First-principles data

Task: estimate the PET-OMat-S (machine-learned potential) result for Cd2ZnS2Se (space group I-4m2) (-0.5% biaxial strain in the (001) plane).
Answer: lowest optical phonon at the zone centre (negative if imaginary) 43.68 cm⁻¹

Q: What does PET-MAD-S 1.6 (machine-learned potential) give for Nb2CN (space group R-3m) (+1.6% uniaxial strain along [0001], other dimensions held)?
A: The lowest optical phonon at the zone centre (negative if imaginary) is 151.6 cm⁻¹.

Task: estimate the PBEsol result for intermetallic Cu3Sn (space group P63/mmc) (+1.5% uniaxial strain along [1-100]).
Answer: lowest optical phonon at the zone centre (negative if imaginary) 83.97 cm⁻¹

Task: estimate the MACE-MPA-0 (machine-learned potential) result for lithium nickel gallium chloride (LiNiGaCl6) (space group P-31c) (remark: not the ground state).
Answer: lowest optical phonon at the zone centre (negative if imaginary) 71.02 cm⁻¹

Q: What does MACE-MPA-0+D3(BJ) (machine-learned potential) give for wurtzite aluminum phosphide?
A: The lowest optical phonon at the zone centre (negative if imaginary) is 103.6 cm⁻¹.

Q: What does PBE give for cesium silver oxide (CsAgO) (space group I4/mmm)?
A: The lowest optical phonon at the zone centre (negative if imaginary) is 35.23 cm⁻¹.

Q: What does PET-OMat-S (machine-learned potential) give for GeP2Te4 (space group I-4m2)?
A: The lowest optical phonon at the zone centre (negative if imaginary) is -150.6 cm⁻¹.

Q: What does optB88-vdW give for platinum disulfide (PtS2) (space group P-3m1)?
A: The lowest optical phonon at the zone centre (negative if imaginary) is 288.9 cm⁻¹.

Task: estimate the GFN1-xTB (tight binding) result for hcp Ru (space group P63/mmc) (at 2 GPa).
Answer: lowest optical phonon at the zone centre (negative if imaginary) 161.3 cm⁻¹

Task: estimate the PBEsol+D3 result for wurtzite aluminum nitride (space group P63mc) (+0.8% uniaxial strain along [0001]).
Answer: lowest optical phonon at the zone centre (negative if imaginary) 234.1 cm⁻¹

Task: estimate the SCC-DFTB (tight binding) result for hcp Ag (space group P63/mmc) (+1% uniaxial strain along [0001]).
Answer: lowest optical phonon at the zone centre (negative if imaginary) 39.06 cm⁻¹

Task: estimate the LDA result for intermetallic Li2AgPd (space group Fm-3m).
Answer: lowest optical phonon at the zone centre (negative if imaginary) 128.0 cm⁻¹

Q: What does PBEsol give for NaAgIBr (space group R3m)?
A: The lowest optical phonon at the zone centre (negative if imaginary) is 43.60 cm⁻¹, the mean electronic relative permittivity is 4.609 and the long-wavelength refractive index (mean over directions) is 2.147.

Task: estimate the SevenNet-l3i5 (machine-learned potential) result for Zn2SSe (space group P-4m2) (-1% uniaxial strain along [100]).
Answer: lowest optical phonon at the zone centre (negative if imaginary) 77.92 cm⁻¹

Q: What does GFN1-xTB (tight binding) give for ordered Sn0.6Ge0.2Si0.2 (space group R3m)?
A: The lowest optical phonon at the zone centre (negative if imaginary) is 21.06 cm⁻¹.

Task: estimate the r²SCAN+D3(BJ) result for cadmium chloride (CdCl2) (space group R-3m) (+1.5% shear strain between [1-100] and [0001]).
Answer: lowest optical phonon at the zone centre (negative if imaginary) 135.5 cm⁻¹